Within LAK, Mn2Zr Laves phase is found to have an average DOS within approximately ±0.4 eV of the Fermi level of 0.881 states/eV per atom and a spin polarization P close to the Fermi level of 4.23 %.